## SnSSe, sheet
HSEsol results
remark: doubtful
ionization potential (IP): 6.87 eV

## ordered Sn0.75Ge0.25S2, sheet, +3% uniaxial strain along the shortest lattice vector
HSE06 results
remark: doubtful: the step to a band edge, which was taken from another method's bands, may not hold here
ionization potential (IP): 7.33 eV

## MoSSe, sheet
PBE+SOC results
remark: doubtful
ionization potential (IP): 5.16 eV

## CrCl3, sheet
PBEsol results
ionization potential (IP): 6.47 eV

## WSeTe, sheet
HSE06@PBE results
ionization potential (IP): 4.94 eV

## GeAsSe, sheet
revPBE results
ionization potential (IP): 5.57 eV

## Bi2InSbTe6, sheet, under an in-plane biaxial strain of +2%
PBE results
remark: doubtful
ionization potential (IP): 5.25 eV

## ZrSn2S6, sheet
PBE results
ionization potential (IP): 6.72 eV

## ordered MoSe0.5Te1.5, sheet, -1% uniaxial strain along the shortest lattice vector
PBEsol results
remark: doubtful
ionization potential (IP): 5.12 eV

## TiSnS4, sheet, under an in-plane biaxial strain of +2.4%
WC results
ionization potential (IP): 6.49 eV

## CdI2, sheet
LDA results
ionization potential (IP): 6.36 eV

## ordered ZrS1.5Se0.5, sheet
LDA results
ionization potential (IP): 6.32 eV

## Sb2S3, sheet, under an in-plane biaxial strain of +2%
HSE06 results
ionization potential (IP): 6.62 eV

## GeSb2Se4, sheet
PBEsol results
remark: doubtful
ionization potential (IP): 4.82 eV

## CrGeTe3, sheet, lattice fixed to that of CrSiTe3
LDA results
ionization potential (IP): 5.03 eV

## WS2, sheet
r2SCAN+SOC results
ionization potential (IP): 5.71 eV

## MoSTe, sheet, +2% uniaxial strain along the shortest lattice vector
r2SCAN results
remark: doubtful
ionization potential (IP): 5.98 eV

## ordered Hf0.5Zr0.5S2, sheet
HSE06@PBE results
ionization potential (IP): 6.88 eV

## Sb2SeTe2, sheet, under an in-plane biaxial strain of +4.8%
HSE06 results
ionization potential (IP): 5.66 eV

## ordered Sn0.5Ge0.5Se0.5Te0.5, sheet, +1.6% uniaxial strain along the shortest lattice vector
rSCAN results
remark: doubtful
ionization potential (IP): 4.04 eV

## MoS2, sheet, under an in-plane biaxial strain of +1.5%
HSE06 results
ionization potential (IP): 6.36 eV

## InSb3Se6, sheet
PBEsol results
remark: doubtful
ionization potential (IP): 5.24 eV

## ordered Sn0.5Si0.5SSe, sheet
r2SCAN results
remark: doubtful
ionization potential (IP): 6.30 eV

## ordered Sb2Se1.5Te1.5, sheet
PBEsol results
remark: doubtful
ionization potential (IP): 4.89 eV

## CrMoO6, sheet, under an in-plane biaxial strain of +1%
HSE06 results
remark: doubtful
ionization potential (IP): 9.89 eV

## InSb3Se4Te2, sheet, lattice fixed to that of BiSb3Se4Te2
PBEsol results
remark: doubtful
ionization potential (IP): 5.42 eV

## InTe, sheet
PBE results
ionization potential (IP): 5.42 eV

## ordered GaSe0.5S0.5, sheet
PBEsol results
remark: doubtful
ionization potential (IP): 5.59 eV

## InS, sheet
PBEsol results
ionization potential (IP): 6.43 eV

## RbF, sheet
HSE06@PBE results
ionization potential (IP): 7.32 eV

## P, sheet
PBEsol results
ionization potential (IP): 4.93 eV

## GeS, sheet, under an in-plane biaxial strain of +2%
PBE results
ionization potential (IP): 5.16 eV